Calculated properties

Compound & Symmetry & Case & Theory & Remark & Result \\
\hline
RuAl & Pm-3m & Ga migration by the vacancy mechanism, on Al's site, paired with a vacancy of Al & r²SCAN & not checked against measurements; a structure wasn't relaxed in its final electronic state; an upper bound; activation energies built on it missed their lab check & 3D migration barrier 3.41 eV; highest saddle-point energy for solute jumps, relative to the most stable solute–vacancy pair 3.08 eV \\
hydroxylated rutile SnO2(110), with 4.7 terminal OH and 4.7 bridging OH per nm² & - & C atom (in C2H5Zn; bonded to 3 H and C) of the adsorbed product of the step O-H* + ZnEt2 → O-ZnEt* + C2H6, coverage 0.78 per nm² & r2SCAN ΔSCF on r2SCAN+rVV10 geometries & its lab check passed, but had no case like this; the product may have lower forms & E$_{B}$(C 1s) (adsorbate-free surface E$_{vac}$ = 0, calibrated to one experimental line) 289.46 eV \\
Be$_{4}$(NO$_{3}$)$_{6}$O(s) & - & molecular crystal, P3, Z = 3 (primitive cell) & rev-vdW-DF2 & - & density 2.033 g/cc; lattice constant a 13.615 Å; lattice constant c 6.474 Å; wavenumber of the softest optical mode at Γ 19 cm-1 \\
thermal (plasma-free) ALD of Ir on Ir(100), IrF$_{6}$ + N$_{2}$H$_{4}$ chemistry & - & doses: 10 Pa for 2 s then 100 Pa for 10 s, with 5 s purges & a mean-field microkinetic model on r2SCAN+rVV10//rev-vdW-DF2 (worse than guessing on published processes) & this model missed its lab check; no growth of Ir; that may be false, as this functional puts deposition too far uphill & net Ir deposition per ALD cycle at 100 °C 0.00 atoms/nm²; net Ir deposition per ALD cycle at 200 °C 0.00 atoms/nm²; net Ir deposition per ALD cycle at 300 °C 0.00 atoms/nm²; net Ir deposition per ALD cycle at 400 °C -0.032 atoms/nm² \\
the gas-phase dissociation PMe2(NEt2) → PMe(NEt2) + CH3 & - & - & CCSD(T)//ωB97X-D3(BJ) & not checked against measurements & bond dissociation energy at 0 K 2.93 eV \\
MgO (magnesia) & - & F on the O site neighboring F on the O site, charge +1, spin 1/2, about D2h symmetry, nucleus: O with 6 Mg at 2.09 to 2.14 Å, 2.09 Å from the atom with the most spin, mean of 4 alike & PBEsol on HSE06 geometries & this charge is never the stable one; the sign means little, as η is near 1 & ¹⁷O quadrupolar coupling constant C$_{Q}$ -0.51 MHz \\
interstitial Pt in amorphous InGaZnO$_{4}$ & - & q = +3 e, Fermi level in mid-gap, arithmetic mean over the global-minimum sites of the cells & PBEsol on r2SCAN geometries & not checked against measurements; a learned potential made the glass & solution energy relative to bulk Pt 0.67 eV; solution energy (atomic Pt reference) -5.75 eV \\
dissociation of adsorbed SiH$_{3}$N(CH$_{3}$)$_{2}$ into SiH$_{2}$N(CH$_{3}$)$_{2}$* and H* on Ni-terminated δ-Ni$_{2}$Si(100) (lattice parameters b < a < c) bearing 5.7 Cl atoms per nm² & - & slab cell with a surface area of 1.05 nm² & harmonic transition-state theory on RPBE//rev-vdW-DF2 & the layer rearranges into a higher form than its reference, and a lower one may exist; it may split as it lands; may be too fast, as any rise to the separated fragments isn't counted & log10(k$_{f}$/s⁻¹) at 200 °C 12.7; log10(k$_{f}$/s⁻¹) at 300 °C 12.7; log10(k$_{f}$/s⁻¹) at 400 °C 12.7 \\